First-principles data

| Crystal | Space group | Theory | Magnetic moment per atom [μB/atom] |
|---|---|---|---|
| SrAu5Al2As (strontium gold aluminum arsenide) | Pmn2_1, orthorhombic | r²SCAN | 0.00 |
| LiNi2O(PO4) | Cc | r2SCAN+U | 0.00 |